With HSE06-D3(BJ)//r2SCAN+rVV10, we obtain for the reaction Zr* + 4 F* + 2 Hacnac(g) → ZrF2(acnac)2(g) + 2 HF(g) (acnac = 4-iminopent-2-en-2-olate) at the added Zr atom (originally bonded to 6 F) on β-ZrF₄(100) with one added ZrF₄ unit (1.54 nm² supercell) (remark: r2SCAN+rVV10 missed its lab check on which materials etch) an overall reaction energy per atom removed of 1.53 eV.
Calculations on the reaction Ba* + 2 F* + 2 CH4(g) → Ba vacancy + Ba(CH3)2(g) + 2 HF(g) at a top Ba atom (originally bonded to 7 F) on BaF₂(111) (1.48 nm² supercell) with HSE06-D3(BJ)//r2SCAN+rVV10 (remark: r2SCAN+rVV10 missed its lab check on which materials etch) yield an overall reaction energy per atom removed of 11.45 eV.
With RPBE//r2SCAN+rVV10, we obtain for the etch reaction AlF3(s) + 3 CF3COOH(g) → Al(CF3COO)3(g) + 3 HF(g) of AlF₃ bulk (R-3c) (remark: only r2SCAN+rVV10 has a lab check's verdict) an overall reaction energy per atom removed of 2.29 eV.
Calculations on the etch reaction SnF4(s) + 4 H2O(g) → Sn(OH)4(g) + 4 HF(g) of SnF₄ bulk (I4/mmm) with r2SCAN+rVV10 yield an overall reaction energy per atom removed of 3.27 eV.
Calculations on the reaction Hf* + 4 F* + 2 H2(g) → Hf vacancy + HfH2F2(g) + 2 HF(g) at a top Hf atom (originally bonded to 6 F) on HfF₄(1̄11) (1.78 nm² supercell) with HSE06-D3(BJ)//r2SCAN+rVV10 (remark: r2SCAN+rVV10 missed its lab check on which materials etch) yield an overall reaction energy per atom removed of 6.90 eV.
Calculations on the reaction Sc* + 3 F* + SiBr4(g) → Sc vacancy + ScF2Br(g) + SiFBr3(g) at a top Sc atom (originally bonded to 6 F) on ScF3(100) at its sixfold site (1.62 nm² cell) with RPBE//r2SCAN+rVV10 (remark: r2SCAN+rVV10 missed its lab check on which materials etch; includes a rearrangement of the surface; the vacancy's form may be peculiar to r2SCAN+rVV10) yield an overall reaction energy per atom removed of 3.85 eV.
With RPBE//r2SCAN+rVV10, we obtain for the reaction Zr* + 4 F* + CF3COOH(g) → Zr vacancy + ZrF3(CF3COO)(g) + HF(g) at a top Zr atom (originally bonded to 6 F; already out on the surface, 6.4 Å from its lattice site) on fluorinated m-ZrO₂(1̄11), F areal density 18.0 × 10¹⁴ cm⁻² (rebuilt surface geometry, in-plane cell area 1.33 nm²) (remark: r2SCAN+rVV10 missed its lab check on which materials etch; the surface has many rebuilt forms, and lower ones may exist; the surface is metastable, as it has a lower form) an overall reaction energy per atom removed of 1.37 eV.
Calculations on the reaction Ga* + 3 HCl(g) + PEt3(g) → Ga vacancy holding 3 H + GaCl3(PEt3)(g) at a top Ga atom (originally bonded to 3 O) on β-Ga₂O₃ (010), clean surface (1.37 nm² supercell) with r2SCAN+rVV10 (remark: not checked against measurements; the surface is metastable, as it has a lower form) yield an overall reaction energy per atom removed of -5.74 eV.
With HSE06-D3(BJ)//r2SCAN+rVV10, we obtain for the reaction Cd* + 2 F* + 2 Si(CH3)3(OCH3)(g) → Cd vacancy + Cd(OCH3)2(g) + 2 SiF(CH3)3(g) at a top Cd atom (originally bonded to 7 F) on CdF₂(111) (1.50 nm² supercell) (remark: r2SCAN+rVV10 missed its lab check on which materials etch) an overall reaction energy per atom removed of 4.01 eV.
With RPBE//r2SCAN+rVV10, we obtain for the reaction Y* + 3 Hacnac(g) → Y vacancy holding 3 H + Y(acnac)3(g) (acnac = 4-iminopent-2-en-2-olate) at a top Y atom (originally bonded to 5 O) on bare bixbyite-type Y₂O₃(111) (1.94 nm² supercell) (remark: r2SCAN+rVV10 missed its lab check on which materials etch) an overall reaction energy per atom removed of -0.48 eV.
Calculations on the reaction Ga* + 3 F* + 3 HBr(g) → Ga vacancy + GaBr3(g) + 3 HF(g) at a top Ga atom (originally bonded to 6 F) on GaF₃(011̄2) (6-fold coordinated site) (2.01 nm² supercell) with rev-vdW-DF2//r2SCAN+rVV10 (remark: r2SCAN+rVV10 missed its lab check on which materials etch) yield an overall reaction energy per atom removed of 2.10 eV.
Calculations on the reaction Ti* + 4 F* + Ga(NMe2)3(g) → Ti vacancy + TiF3(NMe2)(g) + GaF(NMe2)2(g) at a top Ti atom (originally bonded to 4 O and 2 F) on fluorinated anatase TiO₂(101) (10.3 F nm⁻²) (1.16 nm² supercell) with RPBE//r2SCAN+rVV10 (remark: r2SCAN+rVV10 missed its lab check on which materials etch) yield an overall reaction energy per atom removed of 1.16 eV.
With r2SCAN+rVV10, we obtain for the etch reaction ZnF2(s) + en(g) → ZnF2(en)(g) (en = ethylenediamine) of ZnF₂ bulk (P42/mnm) an overall reaction energy per atom removed of 1.13 eV.
Calculations on the etch reaction NiO(s) + 2 HCl(g) + PMe3(g) → NiCl2(PMe3)(g) + H2O(g) of NiO bulk (Fm-3m) with HSE06-D3(BJ)//r2SCAN+rVV10 (remark: only r2SCAN+rVV10 has a lab check's verdict; a structure isn't fully relaxed; another spin state is close in energy) yield an overall reaction energy per atom removed of -0.48 eV.
Calculations on the etch reaction SrF2(s) + 2 HNMe2(g) → Sr(NMe2)2(g) + 2 HF(g) of bulk SrF2 (Fm-3m) with r2SCAN+rVV10 yield an overall reaction energy per atom removed of 8.02 eV.
Calculations on the reaction Mg* + 2 Cl* + 2 Hdmae(g) → Mg vacancy + Mg(dmae)2(g) + 2 HCl(g) (dmae = 2-dimethylaminoethoxide) at a top Mg atom (originally bonded to 5 Cl) on MgCl2(10-14) (1.56 nm² cell) with ωB97M-V//r2SCAN+rVV10 (remark: r2SCAN+rVV10 missed its lab check on which materials etch) yield an overall reaction energy per atom removed of 3.69 eV.
Calculations on the etch reaction MnCl2(s) + 2 CH3SH(g) → Mn(SCH3)2(g) + 2 HCl(g) of MnCl₂ bulk (R-3m) with rev-vdW-DF2//r2SCAN+rVV10 (remark: only r2SCAN+rVV10 has a lab check's verdict) yield an overall reaction energy per atom removed of 3.23 eV.
With rev-vdW-DF2//r2SCAN+rVV10, we obtain for the etch reaction Fe(s) + 2 HCl(g) + 2 NH3(g) → FeCl2(NH3)2(g) + H2(g) of Fe(s) (Im-3m) (remark: only r2SCAN+rVV10 has a lab check's verdict) an overall reaction energy per atom removed of -0.91 eV.
With ωB97M-V//r2SCAN+rVV10, we obtain for the etch reaction LiF(s) + 2 CH3CN(g) → LiF(CH3CN)2(g) of LiF bulk (Fm-3m) (remark: only r2SCAN+rVV10 has a lab check's verdict) an overall reaction energy per atom removed of 1.47 eV.
Calculations on the reaction In* + 3 F* + 2 CF3COOH(g) → In vacancy + InF(CF3COO)2(g) + 2 HF(g) at a top In atom (originally bonded to 6 F) on InF₃(011̄2) (1.17 nm² supercell) with RPBE//r2SCAN+rVV10 (remark: r2SCAN+rVV10 missed its lab check on which materials etch) yield an overall reaction energy per atom removed of 2.77 eV.
With rev-vdW-DF2//r2SCAN+rVV10, we obtain for the reaction Fe* + 2 Cl* + TMEDA(g) → Fe vacancy + FeCl2(TMEDA)(g) (TMEDA = tetramethylethylenediamine) at a top Fe atom (originally bonded to 5 Cl) on FeCl₂(101̄4) (1.50 nm² supercell) (remark: not checked against measurements; includes a rearrangement of the surface; its electronic state is in doubt; the vacancy's form may be peculiar to r2SCAN+rVV10) an overall reaction energy per atom removed of -0.53 eV.
Calculations on the reaction Cr* + 3 F* + 2 Sn(acac)2(g) → Cr vacancy + CrF(acac)2(g) + 2 SnF(acac)(g) at a top Cr atom (originally bonded to 5 F) on CrF₃(011̄2) at its fivefold site (1.27 nm² supercell) with RPBE//r2SCAN+rVV10 (remark: r2SCAN+rVV10 missed its lab check on which materials etch; includes a rearrangement of the surface) yield an overall reaction energy per atom removed of 1.28 eV.
With r2SCAN+rVV10, we obtain for the etch reaction MgF2(s) + Hdmae(g) → MgF(dmae)(g) + HF(g) (dmae = 2-dimethylaminoethoxide) of MgF₂ bulk (P42/mnm) an overall reaction energy per atom removed of 4.19 eV.
With RPBE//r2SCAN+rVV10, we obtain for the etch reaction CuCl(s) + Hdmae(g) → Cu(dmae)(g) + HCl(g) (dmae = 2-dimethylaminoethoxide) of CuCl bulk (F-43m) (remark: only r2SCAN+rVV10 has a lab check's verdict) an overall reaction energy per atom removed of 2.37 eV.
Calculations on the reaction Al* + 3 F* + 2 N2H4(g) → Al vacancy + AlF3(N2H4)2(g) at a top Al atom (originally bonded to 3 F and 3 O) on fluorinated α-Al2O3(0001), with 10.2 F per nm² (in a rebuilt form of the surface, 1.37 nm² cell) with ωB97M-V//r2SCAN+rVV10 (remark: not checked against measurements; the surface has many rebuilt forms, and lower ones may exist) yield an overall reaction energy per atom removed of 1.81 eV.
Calculations on the reaction Sn* + 4 F* + 4 C2H6(g) → Sn vacancy + Sn(C2H5)4(g) + 4 HF(g) at a top Sn atom (originally bonded to 5 O and 1 F) on fluorinated rutile SnO2(110), with 9.3 F per nm² (1.29 nm² cell) with HSE06-D3(BJ)//r2SCAN+rVV10 (remark: r2SCAN+rVV10 missed its lab check on which materials etch; sensitive to the slab's thickness) yield an overall reaction energy per atom removed of 8.62 eV.
Calculations on the reaction La* + 3 Cl* + PEt3(g) → La vacancy + LaCl3(PEt3)(g) at a top La atom (originally bonded to 8 Cl) on LaCl₃(101̄0) (1.96 nm² supercell) with ωB97M-V//r2SCAN+rVV10 (remark: not checked against measurements) yield an overall reaction energy per atom removed of 4.08 eV.
With RPBE//r2SCAN+rVV10, we obtain for the reaction In* + 3 F* + 2 NMe3(g) → In vacancy + InF3(NMe3)2(g) at a top In atom (originally bonded to 3 O and 3 F) on fluorinated (111) surface of cubic bixbyite In₂O₃, 3.4 F atoms/nm² (1.78 nm² supercell) (remark: not checked against measurements) an overall reaction energy per atom removed of 1.98 eV.
Calculations on the reaction Ca* + 2 F* + 2 SiI4(g) → Ca vacancy + CaI2(g) + 2 SiFI3(g) at a top Ca atom (originally bonded to 7 F) on CaF₂(111) (1.52 nm² supercell) with ωB97M-V//r2SCAN+rVV10 (remark: r2SCAN+rVV10 missed its lab check on which materials etch) yield an overall reaction energy per atom removed of 4.82 eV.
With r2SCAN+rVV10, we obtain for the reaction Hf* + 4 Cl* + 2 SMe2(g) → Hf vacancy + HfCl4(SMe2)2(g) at a top Hf atom (originally bonded to 4 O and 3 Cl) on chlorinated monoclinic HfO2(-111), with 9.2 Cl per nm² (1.31 nm² cell) (remark: not checked against measurements; includes the strain of a crowded layer; may include a rearrangement of the surface) an overall reaction energy per atom removed of -0.18 eV.
Calculations on the etch reaction LaF3(s) + 2 NH3(g) → LaF(NH2)2(g) + 2 HF(g) of LaF₃ bulk (P-3c1) with RPBE//r2SCAN+rVV10 (remark: only r2SCAN+rVV10 has a lab check's verdict) yield an overall reaction energy per atom removed of 5.49 eV.
Calculations on the etch reaction NiF2(s) + 2 HNMe2(g) → Ni(NMe2)2(g) + 2 HF(g) of bulk NiF2 (P42/mnm) with r2SCAN+rVV10 (remark: its electronic state is in doubt) yield an overall reaction energy per atom removed of 4.10 eV.